Computed values

Calculations on La2Y3Ag3 [Immm] with r2SCAN meta-GGA yield a bulk resistivity times mean free path along the axis where the product is largest of 21.3 ×10⁻¹⁶ Ω m².
With r2SCAN meta-GGA, we obtain for monoclinic Ag2Au3Zn4 [#12] a bulk resistivity times mean free path along the axis where the product is largest of 11.4 ×10⁻¹⁶ Ω m².
Calculations on hexagonal LaIr6Ge4 [#187] with r2SCAN meta-GGA yield a bulk resistivity times mean free path along the axis where the product is largest of 34.9 ×10⁻¹⁶ Ω m².
With r2SCAN meta-GGA, we obtain for Cr3GaN [P21/m] a bulk resistivity times mean free path along the axis where the product is largest of 96.2 ×10⁻¹⁶ Ω m².
With r2SCAN meta-GGA, we obtain for tetragonal HfTaFe2 [#123] a bulk resistivity times mean free path along the axis where the product is largest of 14.3 ×10⁻¹⁶ Ω m².
With r2SCAN meta-GGA, we obtain for tetragonal MoPd6Ag [#123] a bulk resistivity times mean free path along the axis where the product is largest of 44.4 ×10⁻¹⁶ Ω m².
Calculations on orthorhombic Mg2Ag5In [#55] with r2SCAN meta-GGA yield a bulk resistivity times mean free path along the axis where the product is largest of 12.1 ×10⁻¹⁶ Ω m².
Calculations on tetragonal TiNi9Zn2 [#123] with r2SCAN meta-GGA yield a bulk resistivity times mean free path along the axis where the product is largest of 32.9 ×10⁻¹⁶ Ω m² and a transport spin polarization P_t of 9 %.
With r2SCAN meta-GGA, we obtain for Ni2SiP [P21/c] a bulk resistivity times mean free path along the axis where the product is largest of 12.6 ×10⁻¹⁶ Ω m².
Calculations on monoclinic MgIn3Ga4 [#12] with r2SCAN meta-GGA yield a bulk resistivity times mean free path along the axis where the product is largest of 11.3 ×10⁻¹⁶ Ω m².
Calculations on Ce6NbO12 [R-3] with r²SCAN+U yield a bulk resistivity times mean free path along the axis where the product is largest of 186 ×10⁻¹⁶ Ω m² and a transport spin polarization P_t of 100 %.
Calculations on monoclinic BaNbS4 [#15] with r²SCAN+rVV10 yield a bulk resistivity times mean free path along the axis where the product is largest of 288 ×10⁻¹⁶ Ω m².
Calculations on V2WMo2 [C2/m] with r2SCAN meta-GGA yield a bulk resistivity times mean free path along the axis where the product is largest of 10.6 ×10⁻¹⁶ Ω m².
With r2SCAN meta-GGA, we obtain for tetragonal LaTcSi [#129] a bulk resistivity times mean free path along the axis where the product is largest of 27.0 ×10⁻¹⁶ Ω m².
Calculations on Ti3Co2Pd [P4/mmm] with r2SCAN meta-GGA yield a bulk resistivity times mean free path along the axis where the product is largest of 106 ×10⁻¹⁶ Ω m².
With r2SCAN meta-GGA, we obtain for Mg2Ni2RhZn5 [P4/mbm] a bulk resistivity times mean free path along the axis where the product is largest of 17.8 ×10⁻¹⁶ Ω m².
Calculations on orthorhombic Pt2NiAl [#65] with r2SCAN meta-GGA yield a bulk resistivity times mean free path along the axis where the product is largest of 11.6 ×10⁻¹⁶ Ω m² and a transport spin polarization P_t of 16 %.
Calculations on orthorhombic La2YPt [#62] with r2SCAN meta-GGA yield a bulk resistivity times mean free path along the axis where the product is largest of 32.1 ×10⁻¹⁶ Ω m² and a transport spin polarization P_t of -6 %.
With r²SCAN+rVV10, we obtain for orthorhombic Bi3Se4 [#65] a bulk resistivity times mean free path along the axis where the product is largest of 21.5 ×10⁻¹⁶ Ω m².
Calculations on orthorhombic Sr3Pt2Sn7 [#65] with r2SCAN meta-GGA yield a bulk resistivity times mean free path along the axis where the product is largest of 36.0 ×10⁻¹⁶ Ω m².
With r2SCAN meta-GGA, we obtain for orthorhombic Sr6Ag2Ga [#69] a bulk resistivity times mean free path along the axis where the product is largest of 47.4 ×10⁻¹⁶ Ω m².
Calculations on rhombohedral YRh4Sn3 [#166] with r2SCAN meta-GGA yield a bulk resistivity times mean free path along the axis where the product is largest of 27.5 ×10⁻¹⁶ Ω m².
Calculations on tetragonal Ni5Ga2Sb [#139] with r2SCAN meta-GGA yield a bulk resistivity times mean free path along the axis where the product is largest of 19.6 ×10⁻¹⁶ Ω m² and a transport spin polarization P_t of 24 %.
Calculations on trigonal TbAl2Si2 [#164] with r2SCAN meta-GGA yield a bulk resistivity times mean free path along the axis where the product is largest of 99.8 ×10⁻¹⁶ Ω m².